A surface Al atom (bonded to 3 O, and to O of the adsorbate; 0.4 Å above the adsorbate-free surface's top heavy atom) beside reacted acetylacetone (enol) (split into C5H7O2 (on Al) and H (on O)) on clean (0001) face of Al₂O₃ in the alpha phase (adsorption density 0.73 nm⁻²) was studied in PBEsol ΔSCF on r²SCAN+rVV10 geometries (remark: other products may be lower), where its core-level Al 2p3/2 binding-energy shift (relative to the substrate's own line) equals 0.01 eV.
A surface Al atom (bonded to 6 Ni and 3 Al, and to Cl of the adsorbate; 0.2 Å above the adsorbate-free surface's top heavy atom; one of 4 alike) beside reacted SnCl4 (split into Cl3Sn (on Al and Ni) and Cl (on Al and Ni)) on bare NiAl(110) (coverage 1.08 per nm²) was studied in PBEsol ΔSCF on r²SCAN+rVV10 geometries (remark: its lab check passed, but had no case like this; other products may be lower), where its core-level Al 2p3/2 binding-energy shift (relative to the substrate's own line) equals 0.37 eV.
Within PBEsol ΔSCF on r²SCAN+rVV10 geometries, a surface Al atom (bonded to 6 Ru and 4 Al, and to Cl and W of the adsorbate; level with the adsorbate-free surface's top heavy atom) beside reacted WOCl4 (split into Cl3OW (on Al and Ru) and Cl (on Al and Ru)) on bare RuAl(110) (coverage 1.00 per nm²) (remark: its lab check passed, but had no case like this; other products may be lower) is found to have a core-level Al 2p3/2 binding-energy shift (relative to the substrate's own line) of 0.74 eV.
Within PBEsol ΔSCF on r²SCAN+rVV10 geometries, an Al atom (in C4H10AlO; bonded to O and C, and to 2 O of the surface) of the adsorbed product of the step O-H* + AlMe2(OiPr) → O-AlMe(OiPr)* + CH4 on (101)-oriented α-cristobalite SiO₂ with a single-silanol surface concentration of 4.9 × 10¹⁴ cm⁻² (adsorption density 0.61 nm⁻²) (remark: not checked against measurements; the product may have lower forms) is found to have a core-level Al 2p3/2 binding-energy shift (relative to Al bonded to O and 2 C in gaseous AlMe2(OiPr)) of -0.08 eV.
A surface Al atom (bonded to 3 N, and to O of the adsorbate; 0.1 Å below the adsorbate-free surface's top heavy atom) beside intact adsorbed H2O2 on bare AlN(10-10) (coverage 1.08 per nm²) was studied in PBEsol ΔSCF on r²SCAN+rVV10 geometries (remark: its lab check passed, but had no case like this; at best metastable, as a reacted form is lower), where its core-level Al 2p3/2 binding-energy shift (relative to the substrate's own line) equals 0.54 eV.